Simulation summary

ZrSnTe4 [#36], temperature: 300; Boltzmann equation in the hybrid HSE06+D3 (remark: k-mesh untested); direction-averaged lattice thermal conductivity κ_lat at 300 K from the HSE06 phonon BTE 3.16 W/mK; smallest principal value of the HSE06 BTE lattice thermal conductivity tensor at 300 K 1.37 W/mK; κL,max/κL,min at 300 K (HSE06, BTE) 4.24